HSE06 gives Ti on Ga's site with added H near the interface of amorphous Al2O3 on β-Ga2O3(-201) (2.3 Å into the β-Ga2O3 from interface 1) (remark: one site in one model; its depth differs with its charge; this method missed its lab check) a one third of the trace of the 47Ti hyperfine tensor A, atom with the most spin, charge state -1 of 27.6 MHz.